First-principles data

According to r²SCAN, a substitutional Cd impurity at the Zr site (Cd_Zr) in zircon (ZrSiO4) has a Bader charge of the Cd atom in charge state 0 of 1.44 e and a Bader charge of the Cd atom in charge state -2 of 1.45 e.